| Compound | System | Method | Remark | Result |
|---|---|---|---|---|
| pristine Cu(111) | ordered monolayer of the phosphonic acid C8H19O3P (R-PO(OH)2 → RPO3* + H2, R = octyl) | rev-vdW-DF2 | this kind of calculation missed its lab check; at one density or more, includes a rearrangement of the surface | packing density with the lowest energy per molecule (out of 3.64, 4.55 and 5.21) 4.55 molecules/nm² |
| (-111) face of bare monoclinic HfO2 | ordered monolayer of the phosphonic acid C11H23O3P (R-PO(OH)2 → RPO3H* + H*, R = undec-10-enyl, H* on a surface anion) | r2SCAN+rVV10 on rev-vdW-DF2 geometries | this kind of calculation missed its lab check; at one density or more, a proton has passed between the heads, so the equation gives their average form; at one density or more, protons moved, so the layer isn't quite the equation's product | packing density with the lowest energy per molecule (out of 2.29 and 4.58) 2.29 molecules/nm² |
| bare Cu2O(111) | ordered monolayer of the thiol C11H24S (R-SH → RS* + H*, R = undecyl, H* on a surface anion) | optB88-vdW on rev-vdW-DF2 geometries | this kind of calculation missed its lab check; a non-stoichiometric surface may be more stable; at one density or more, the molecules pull a cation off the surface, and may etch it; at one density or more, includes a rearrangement of the surface | packing density with the lowest energy per molecule (out of 3.23 and 4.84) 4.84 molecules/nm² |
| pristine W(110) | ordered monolayer of the thiol C4H10S (R-SH → RS* + ½ H2, R = butyl) | BEEF-vdW on rev-vdW-DF2 geometries | this kind of calculation missed its lab check | packing density with the lowest energy per molecule (out of 3.54, 4.04 and 4.72) 4.04 molecules/nm² |